First-principles data

clean Cu(111), reaction Ta(NtBu)(NMe2)3 → Ta(NtBu)(NMe2)2* + NMe2* (Ta(NtBu)(NMe2)3 = (tert-butylimido)tris(dimethylamido)tantalum) at a full inhibitor layer of butanethiol (bound by BuSH → C4H9S* + ½ H2; 6.1 per nm²), less one molecule per cell,, lateral cell area 1.48 nm², under 10 Pa of gas / transition-state theory on r²SCAN+rVV10 (remark: not checked against measurements; a surface atom is drawn up, over an unknown barrier; an inhibitor lifts off the surface, over an unknown barrier; an unconfirmed saddle; includes a rearrangement of the surface; the inhibitors move aside, over an unknown barrier; with estimated vibrations) / log₁₀ of the Arrhenius prefactor for the surface reaction starting from the adsorbed state, in s⁻¹, at 250 °C: 10.5 / decadic logarithm of the rate coefficient in s⁻¹ for reaction out of the adsorbed state at 250 °C: -15.9
pristine (100) surface of TiN, reaction InMe3 → InMe2* + Me* (InMe3 = trimethylindium) at a full inhibitor layer of aniline (bound by aniline → C6H6N* + ½ H2; 4.5 per nm²), less one molecule per cell,, lateral cell area 1.78 nm², under 10 Pa of gas / transition-state theory on r²SCAN+rVV10 (remark: not checked against measurements; its electronic state is in doubt; with estimated vibrations) / log₁₀ of the Arrhenius prefactor for the surface reaction starting from the adsorbed state, in s⁻¹, at 250 °C: 13.2 / decadic logarithm of the rate coefficient in s⁻¹ for reaction out of the adsorbed state at 250 °C: 3.8
a-HfO2 slab with 6.7 surface OH per nm², reaction OctSH → C8H17S* + H* (by S-H scission; OctSH = 1-octanethiol), lateral cell area 2.39 nm², under 10 Pa of gas / transition-state theory on r²SCAN+rVV10 (remark: this method missed its lab check on sticking probabilities; one patch of a glass that a learned potential made; with estimated vibrations) / log₁₀ of the Arrhenius prefactor for the surface reaction starting from the adsorbed state, in s⁻¹, at 250 °C: 12.2 / decadic logarithm of the rate coefficient in s⁻¹ for reaction out of the adsorbed state at 250 °C: 9.2
clean Ru(0001), reaction [C4H6O2]H* + RuO4 → [C4H6O2]ORuO2(OH)* at a full inhibitor layer of butanoic acid (bound by nPrCOOH → C4H7O2* + ½ H2; 6.3 per nm²), less one molecule per cell,, lateral cell area 1.57 nm², under 10 Pa of gas / transition-state theory on r²SCAN+rVV10 (remark: not checked against measurements; an unconfirmed saddle; the adsorbed precursor is ionized, so this holds only at about one per cell; with estimated vibrations) / log₁₀ of the Arrhenius prefactor for the surface reaction starting from the adsorbed state, in s⁻¹, at 250 °C: 10.9 / decadic logarithm of the rate coefficient in s⁻¹ for reaction out of the adsorbed state at 250 °C: -3.9
clean W(110), reaction [C4H7O]* + Mo(cht)(CO)3 → [C4H7O]Mo(cht)(CO)2* + CO (Mo(cht)(CO)3 = tricarbonyl(cycloheptatriene)molybdenum) at a full inhibitor layer of butanal (bound by butanal → C4H7O* + ½ H2; 4.0 per nm²), lateral cell area 1.48 nm², under 10 Pa of gas / transition-state theory on r²SCAN+rVV10 (remark: not checked against measurements; a spectator ligand has slipped on or left its metal; an unconfirmed saddle; the top may be a constrained point on the way into the layer; with estimated vibrations) / log₁₀ of the Arrhenius prefactor for the surface reaction starting from the adsorbed state, in s⁻¹, at 250 °C: 9.4 / decadic logarithm of the rate coefficient in s⁻¹ for reaction out of the adsorbed state at 250 °C: -8.9